La4Ti3O12 (space group R-3) was studied in r2SCAN, where its band-gap shift per unit pressure equals -1.3 meV/GPa, its calculated derivative of the band gap with respect to ln V equals 0.21 eV, its calculated hydrostatic deformation potential of the lowest direct gap (dE/d ln V) equals 0.21 eV and its bulk modulus (K) equals 163 GPa.

Within r2SCAN+rVV10, C9H10N4O (space group P-1) is found to have a band-gap shift per unit pressure of -59.1 meV/GPa, a calculated derivative of the band gap with respect to ln V of 0.62 eV, a calculated hydrostatic deformation potential of the lowest direct gap (dE/d ln V) of 0.53 eV and a bulk modulus (K) of 10.5 GPa.

Within r2SCAN+rVV10, triclinic C18H20CuN2O4 (space group P-1, #2) is found to have a band-gap shift per unit pressure of -39.8 meV/GPa, a calculated derivative of the band gap with respect to ln V of 0.50 eV, a calculated hydrostatic deformation potential of the lowest direct gap (dE/d ln V) of 0.45 eV and a bulk modulus (K) of 12.7 GPa.

Within r2SCAN, monoclinic Ag1 N2 O6 Rb1 (space group P21/c, #14) is found to have a band-gap shift per unit pressure of -49.5 meV/GPa, a calculated derivative of the band gap with respect to ln V of 1.17 eV, a calculated hydrostatic deformation potential of the lowest direct gap (dE/d ln V) of 1.17 eV and a bulk modulus (K) of 23.6 GPa.

orthorhombic Ba5 O1 P2 S1 (space group Cmc21, #36) was studied in r2SCAN+rVV10, where its band-gap shift per unit pressure equals -30.4 meV/GPa, its calculated derivative of the band gap with respect to ln V equals 1.03 eV, its calculated hydrostatic deformation potential of the lowest direct gap (dE/d ln V) equals 1.03 eV and its bulk modulus (K) equals 34.0 GPa.

galena (PbS) was studied in r2SCAN+rVV10, where its band-gap shift per unit pressure equals -63.7 meV/GPa, its calculated derivative of the band gap with respect to ln V equals 3.86 eV, its calculated hydrostatic deformation potential of the lowest direct gap (dE/d ln V) equals 3.86 eV and its bulk modulus (K) equals 60.6 GPa. Experimentally, PbS (Fm-3m) has a pressure slope of the gap of -91 meV/GPa (galena, B1 (rock-salt), 298 K) and a bulk modulus of 52.9 GPa.

orthorhombic Ca3 P1 Sb1 (space group Cmcm, #63) was studied in r2SCAN+rVV10, where its band-gap shift per unit pressure equals -7.4 meV/GPa, its calculated derivative of the band gap with respect to ln V equals 0.32 eV, its calculated hydrostatic deformation potential of the lowest direct gap (dE/d ln V) equals -0.35 eV and its bulk modulus (K) equals 43.7 GPa.

Bi12CoO20 sillenite was studied in r2SCAN+U, where its band-gap shift per unit pressure equals -67.4 meV/GPa, its calculated derivative of the band gap with respect to ln V equals 4.19 eV, its calculated hydrostatic deformation potential of the lowest direct gap (dE/d ln V) equals 4.19 eV, its relative change in magnetic moment per unit volumetric strain, (dM/M)/(dV/V) equals 0.01 and its bulk modulus (K) equals 62.2 GPa.